Simulation summary

With r2SCAN+rVV10, we obtain for C$_2$H$_{14}$N$_2$O$_{16}$P$_4$Sc$_2$ (space group P2/c) a distance to the next valence band of 0.00 eV. Calculations on H1 Pa1 S2 (space group R3m) with r2SCAN+rVV10 yield a distance to the next valence band of 0.54 eV. With r2SCAN+rVV10, we obtain for Br2 P1 S4 Tl5 (space group Amm2) a distance to the next valence band of 0.30 eV. Calculations on Dy1 H1 I2 (space group R3m) with r2SCAN+rVV10 yield a distance to the next valence band of 0.34 eV. Calculations on potassium aluminum hydride (KAlH$_4$) (space group I4$_1$/a) with r2SCAN meta-GGA yield a distance to the next valence band of 0.36 eV. Calculations on rubidium bismuth chloride (RbBiCl$_4$) (space group C2/c) with r2SCAN+rVV10 yield a distance to the next valence band of 0.14 eV. Calculations on magnesium mercury cadmium selenide (MgHg$_2$Cd$_2$Se$_5$) (space group I-4m2) with r2SCAN+rVV10 yield a distance to the next valence band of 0.00 eV. Calculations on C15H14FNO4 (space group Pc) with r2SCAN+rVV10 yield a distance to the next valence band of 0.00 eV. With r2SCAN meta-GGA, we obtain for Li4Y3AsS8 (space group R-3m) a distance to the next valence band of 0.63 eV. With r2SCAN meta-GGA, we obtain for Ca2NbN3 (space group Cmce) a distance to the next valence band of 0.10 eV. With r2SCAN meta-GGA, we obtain for Ac1 N2 Nb1 O1 (space group P4mm) a distance to the next valence band of 1.07 eV. With r2SCAN+rVV10, we obtain for C$_{16}$H$_{18}$N$_4$O$_4$ (space group P-1) a distance to the next valence band of 0.17 eV. Calculations on Br7 Ge2 Tl3 (space group I4/mmm) with r2SCAN+rVV10 yield a distance to the next valence band of 0.35 eV. With r2SCAN meta-GGA, we obtain for Ca2AlNbO6 (space group I4/m) a distance to the next valence band of 0.00 eV. With r2SCAN meta-GGA, we obtain for Ge1 O6 Rb2 Te1 (space group R3) a distance to the next valence band of 0.02 eV. With r2SCAN meta-GGA, we obtain for H3 O3 Sc1 (space group R-3) a distance to the next valence band of 0.00 eV. Calculations on Hf1 Rb2 S2 Se1 (space group Cmcm) with r2SCAN+rVV10 yield a distance to the next valence band of 0.26 eV. With r2SCAN meta-GGA, we obtain for Li2Al2SeS3 (space group C2) a distance to the next valence band of 0.11 eV. With r2SCAN+rVV10, we obtain for barium yttrium gold telluride (BaYAuTe$_3$) (space group Pnma) a distance to the next valence band of 0.12 eV. With r2SCAN+rVV10, we obtain for barium phosphide (Ba$_2$P$_3$) (space group P2$_1$/c) a distance to the next valence band of 0.05 eV. Calculations on Br4 Cl2 Ga2 Zr1 (space group C2/m) with r2SCAN+rVV10 yield a distance to the next valence band of 0.33 eV. With r2SCAN+rVV10, we obtain for Tm2HgSe4 (space group Fd-3m) a distance to the next valence band of 0.00 eV. With r2SCAN meta-GGA, we obtain for As1 Br1 O4 Th1 (space group C2/m) a distance to the next valence band of 0.49 eV. Calculations on potassium sodium lanthanum bromide (KNaLa$_2$Br$_8$) (space group P2/m) with r2SCAN+rVV10 yield a distance to the next valence band of 0.00 eV. Calculations on potassium lead bromide (K$_2$Pb$_3$Br$_8$) (space group C2/m) with r2SCAN+rVV10 yield a distance to the next valence band of 0.01 eV. Calculations on As1 Ba4 Bi1 Cl2 (space group P2/m) with r2SCAN+rVV10 yield a distance to the next valence band of 0.17 eV. Calculations on La2 Lu1 O7 Sb1 (space group Imma) with r2SCAN meta-GGA yield a distance to the next valence band of 0.32 eV. Calculations on Br6 Ge2 Sr1 (space group P2$_1$/c) with r2SCAN+rVV10 yield a distance to the next valence band of 0.16 eV. With r2SCAN+rVV10, we obtain for K3ThCl7 (space group Cm) a distance to the next valence band of 0.01 eV. Calculations on rubidium sodium bismuth oxide (RbNaBi$_2$O$_4$) (space group C2) with r2SCAN meta-GGA yield a distance to the next valence band of 0.61 eV. With r2SCAN meta-GGA, we obtain for rubidium indium neptunium oxide (Rb$_2$InNpO$_6$) (space group Fm-3m) a distance to the next valence band of 0.00 eV. With r2SCAN+rVV10, we obtain for C4H6ClCuN10 (space group P2/c) a distance to the next valence band of 0.09 eV.